Computed values

With r2SCAN+rVV10, we obtain for V2SiTe4 (space group P21/c) a conduction-band mass along the layers of 1.8 m_e, an n-type DOS effective mass of 4.0 m_e, a 300 K effective density of conduction-band states N$_{C}$ of 2e+20 per cm³, an energy difference from the first conduction band to the next with the same spin of 0.00 eV, an energy of the opposite-spin conduction band minimum above the CBM of 0.01 eV and an effective mass of a hole (m*$_{h}$) of 2.4 m_e.

Calculations on F$_{4}$GaIn (space group C2/c, no. 15) with r2SCAN+rVV10 yield a conduction-band mass along the layers of 0.60 m_e, an n-type DOS effective mass of 0.92 m_e, a 300 K effective density of conduction-band states N$_{C}$ of 2.2e+19 per cm³, an energy offset of the second conduction band from the first of 1.38 eV, an effective mass of a hole (m*$_{h}$) of 2.3 m_e and a hole effective mass parallel to the layers of 2.6 m_e.